Calculated properties

Q: What does r2SCAN+rVV10 give for the reaction Ru(tmm)(CO)3 → Ru(tmm)(CO)2* + CO (Ru(tmm)(CO)3 = tricarbonyl(trimethylenemethane)ruthenium) on H-capped silicon (100)-(2×1) surface, one H on each atom of the dimers (1.18 nm² cell) (remark: this method missed its lab check on barriers)?
A: The activation barrier from the adsorbed state is 1.74 eV and the transition-state energy relative to the separated reactants is 1.34 eV.